DFT results

C at an interstitial site near the interface between (1-100)-oriented 4H-SiC and its SiO2 overlayer, d = 1.2 Å into a-SiO2 (interface 2), coordination 1 C + 3 Si for charge +2 and 4 Si for charge -2; HSE06 (remark: one site in one model; shallow levels aren't counted; includes a wider rearrangement of the stack; its rebonding leaves an atom further out short of a bond; the defect moves or rebonds away from this site; its depth differs with its charge); stable charge with the Fermi level at the VBM of 4H-SiC: 2 e; stable charge with the Fermi level at the CBM of 4H-SiC: -1 e